{"formula": "BBaC7", "sg": "Amm2", "xc": "DFT-r2SCAN", "net moment [μB/atom]": 0.00}
{"formula": "C4Cr3Re2", "sg": "R3m", "case": "(10-17) facet, no spin", "xc": "DFT-r2SCAN", "surface energy [J/m2]": 3.28}
{"formula": "neodymium monotelluride", "sg": "Fm-3m", "xc": "r2SCAN+rVV10", "density [g/cm³]": 7.12, "energy above competing phases [meV/atom]": -63, "states at Fermi level [per eV per atom]": 0.55, "observed": "density 7.4 g/cm³ (cubic, theoretical density)"}
{"formula": "HfMoNb4", "sg": "P-3m1", "case": "(0001) facet", "xc": "DFT-r2SCAN", "surface energy [J/m2]": 2.36}
{"formula": "CoNbPb", "sg": "F-43m", "case": "(111) facet, no spin", "xc": "DFT-r2SCAN", "remark": "may be polar", "surface energy [J/m2]": 1.93}
{"formula": "Ba2CaIn2O12Sb2Sr", "sg": "P1", "xc": "DFT-HSE06", "density [g/cm³]": 6.51}
{"formula": "O6SrThV2", "sg": "P2_1/m", "xc": "r2SCAN+U", "largest atomic moment [μB]": 1.48, "magnetisation [T]": 0.00, "lead of parallel spins over the best other order [meV per magnetic atom]": -17}
{"formula": "ScInO3", "sg": "R-3", "case": "(01-12) surface", "xc": "DFT-r2SCAN", "ionization energy [eV]": 5.93}
{"formula": "Be2S5Zn3", "sg": "C2", "xc": "ensemble Monte Carlo (on r2SCAN's valleys corrected by HSE06)", "fall of the electrons' velocity between the field of its maximum and twice that field [%]": 15, "maximum drift velocity of electrons [10⁷ cm/s]": 1.39, "field at which electrons reach 90% of their maximum velocity [kV/cm]": 130, "electron mobility along the field by Monte Carlo [cm²/(V s)]": 220, "mean energy of electrons at 100 kV/cm [eV]": 0.091, "mean velocity of electrons over their first 50 nm at 100 kV/cm [10⁷ cm/s]": 1.08}
{"formula": "Li2S3Si", "sg": "Cmc2_1", "xc": "DFT-r2SCAN", "electrons' distance to the next band at their edge [eV]": 0.50, "holes' least distance to the next band, among the states near their edge [eV]": 0.00, "hole mass in the lightest direction [mₑ]": 0.87, "hole mass in the heaviest direction [mₑ]": 3.01, "distance from the holes' edge to the other spin's [eV]": 0.00, "holes' distance to the next band at their edge [eV]": 0.02}
{"formula": "I14NiPt6", "sg": "Cmce", "xc": "DFT-r2SCAN", "density [g/cm³]": 6.45, "energy above competing phases [meV/atom]": 58, "cohesive energy [eV/atom]": 2.85, "states at Fermi level [per eV per atom]": 0.00}
{"formula": "Tc5BeSi2", "sg": "I4/mcm", "case": "(211) surface", "xc": "DFT-r2SCAN", "work function [eV]": 4.67}